KBaFeH7 (space group P-42_1m) by r2SCAN meta-GGA -> net moment 0.00 μB per atom
U3O8 (space group P-62m) by r2SCAN meta-GGA -> net moment 0.00 μB per atom
IrB2 (space group P63/mmc) by r2SCAN meta-GGA -> net moment 0.00 μB per atom
CaY2Ni3Sb3 (space group Imm2) by DFT (PBE) -> net moment 0.00 μB per atom
BaB2O4 (space group C2/c) by r2SCAN+rVV10 -> net moment 0.00 μB per atom
NaCu3Te2 (space group R-3m) by HSE06 hybrid DFT -> net moment 0.00 μB per atom
Ga(SO4)F (space group C2/m) by r2SCAN+rVV10 -> net moment 0.00 μB per atom
Rb2HgBr4 (space group Pbam) by r2SCAN+rVV10 -> net moment 0.00 μB per atom
Fe3VO6 (space group Pna21) by r2SCAN meta-GGA -> net moment 0.00 μB per atom
LiMg2PS (space group P3m1) by r2SCAN meta-GGA -> net moment 0.00 μB per atom
Na2CaHg3Bi3 (space group P6_3/mcm) by r2SCAN meta-GGA -> net moment 0.00 μB per atom
NaUO2Cl2 (space group Amm2) by r2SCAN meta-GGA -> net moment 0.00 μB per atom